First-principles data

formula & theory & work of separation [J m⁻²] & shortest distance across the interface [Å] & contact potential difference Φ(Ti) − Φ(MoSi$_{2}$) [eV] \\
\hline
film of hexagonal Ti(0001) on tetragonal MoSi$_{2}$(110) & r2SCAN+rVV10 & 4.69 & 2.44 & 0.474 \\